Calculated properties

| crystal | system | theory | remark | result |
|---|---|---|---|---|
| grain boundary diffusion of Zr along the Σ5 (210)[001] symmetric tilt grain boundary in fcc Al | - | r²SCAN | this method missed its lab check; may depend on the cell's width | migration barrier of the Zr interstitial or interstitialcy (along [1-20]) 1.64 eV |
| Zr diffusion along the Σ7 (21-30)[0001] symmetric tilt grain boundary in hcp Ru | - | r²SCAN | this method missed its lab check; may depend on the cell's width | migration barrier of the Zr interstitial or interstitialcy (along [0001]) 4.02 eV |
| diffusion of Zr along the coincidence interface between Cu(111) and N-terminated TiN(111) | matched at 4:3 surface cells, rotated by 30°, TiN strained by -2.4% and -2.4% | PBEsol | the same calculation in r2SCAN missed its lab check; an idealized interface; may depend on the cell's width | migration barrier of the Zr interstitial or interstitialcy (along [-101]) 1.66 eV; migration barrier of the Zr interstitial or interstitialcy (along [1-21]) 1.66 eV |